Calculated properties

Task: estimate the LAK result for a neutral F monovacancy in kononovite (NaMgSO4F) (32-atom cell).
Answer: net spin magnetisation per cell 1 μB and maximum local spin moment 0.061 μB

Q: What does TPSS give for a sheet of GeBi2Se4 (space group R3m) (1 layer) (remark: doubtful: it includes the strain energy of another functional's geometry)?
A: The formation energy per atom is -0.35 eV/atom.